With rev-vdW-DF2, we obtain for Ag_Mg (next to 9 In and 3 Mg) in hexagonal Mg4In3 (P63/m, #176) (1 of 16 replaced) (remark: doubtful: it includes the strain energy of another functional's geometry) an energy of substitution of 0.1 eV. Calculations on Au substituting for Pd in Ca2PdNi3As4 (P-4m2) (1 in 4) with DFT (PBEsol) yield an energy of substitution of 0.8 eV. Calculations on Na substituting for Rb (site 1 of 3) in Rb3KAu2Sb2 (Pm) (1 in 12) with DFT (r2SCAN) yield an energy of substitution of 0.4 eV. With PET-OMat-S (machine-learned potential), we obtain for Pb_Al in MoSi2-type Au2Al (I4/mmm, #139) (1 of 9 replaced) an energy of substitution of 2.0 eV. With rev-vdW-DF2, we obtain for Cl_S (site 1 of 6) in trigonal Cd7HgS6Te2 (P3m1, #156) (1 of 18 replaced) (remark: doubtful: it includes the strain energy of another functional's geometry) an energy of substitution of 0.2 eV. With AM05, we obtain for Mo_Cr in cubic Sc2CrH6 (Fm-3m, #225) (1 of 4 replaced) (remark: doubtful: it includes the strain energy of another functional's geometry) an energy of substitution of 0.4 eV. Calculations on Li_Pd in trigonal Y3PdAg2 (P-3m1, #164) (1 of 6 replaced) with optPBE-vdW (remark: doubtful: it includes the strain energy of another functional's geometry) yield an energy of substitution of 1.8 eV. With hybrid DFT (HSE06), we obtain for Hg_Al in hexagonal Zr5AlSb3 (P63/mcm, #193) (1 of 4 replaced) an energy of substitution of 0.5 eV. Calculations on S substituting for As in In5N2PAs2 (Cm) (1 in 6) with DFT (r2SCAN) yield an energy of substitution of -0.7 eV. With BEEF-vdW, we obtain for Zr_La in tetragonal LaIrPdAs2 (P4/nmm, #129) (1 of 8 replaced) an energy of substitution of 2.4 eV. With hybrid DFT (HSE06), we obtain for Si_Sn in tetragonal Zn2SnGeAs4 (I-4, #82) (1 of 5 replaced) an energy of substitution of 0.0 eV. Calculations on Zn_Ge (7-fold site) in rhombohedral Y2PtAl6Ge4 (R-3m, #166) (1 of 16 replaced) with r2SCAN+rVV10 (remark: doubtful: it includes the strain energy of another functional's geometry) yield an energy of substitution of 1.0 eV. With hybrid DFT (HSE06), we obtain for Al_Ga (site 1 of 3) in monoclinic InGa3As4 (Pm, #6) (1 of 12 replaced) an energy of substitution of -0.3 eV. With DFT (LDA), we obtain for Ta_V in tetragonal VMo7 (P4/mmm, #123) (1 of 4 replaced) (remark: doubtful: it includes the strain energy of another functional's geometry) an energy of substitution of 0.0 eV. Calculations on Ta_Zr (site 2 of 2) in tetragonal HfZr3O8 (I-42m, #121) (1 of 12 replaced) with PET-OMat-S (machine-learned potential) yield an energy of substitution of 1.9 eV. Calculations on Cd_Hg in orthorhombic Mg3HgSe4 (Pmn21, #31) (1 of 4 replaced) with DFT (r2SCAN) yield an energy of substitution of -1.1 eV. With PET-OMat-S (machine-learned potential), we obtain for Pb_Ga (next to 1 As and 3 P) in monoclinic Ga6P2As3Sb (Pm, #6) (1 of 12 replaced) an energy of substitution of 1.5 eV. Calculations on Pb_Ga (next to 1 In and 3 Se) in hexagonal InGaSe2 (P-6m2, #187) (1 of 12 replaced) with GAM (remark: doubtful: it includes the strain energy of another functional's geometry) yield an energy of substitution of 1.1 eV. Calculations on Bi substituting for Te in InGa3TeSe3 (P3m1) (1 in 4) with HSE06+D3(BJ) (remark: doubtful: it includes the strain energy of another functional's geometry) yield an energy of substitution of 1.6 eV. With DFT (r2SCAN), we obtain for Zr_Hf (site 2 of 4) in rhombohedral Hf7TiC8 (R-3m, #166) (1 of 21 replaced) an energy of substitution of 0.2 eV. With DFT (r2SCAN), we obtain for Zn_Au (next to 8 Au and 4 Nb) in tetragonal NbAu3 (P4/mmm, #123) (1 of 24 replaced) an energy of substitution of -0.1 eV. With r2SCAN+D3(BJ), we obtain for As_S (site 5 of 10) in rhombohedral W4MoS10 (R3m, #160) (1 of 30 replaced) an energy of substitution of 2.1 eV. With SevenNet-l3i5 (machine-learned potential), we obtain for F substituting for N in Sr3MgN (R-3m) (1 in 7) an energy of substitution of -4.8 eV. With DFT (PBEsol), we obtain for Cl substituting for S (site 2 of 3) in Cd4S3Te (R3m) (1 in 12) an energy of substitution of 0.4 eV.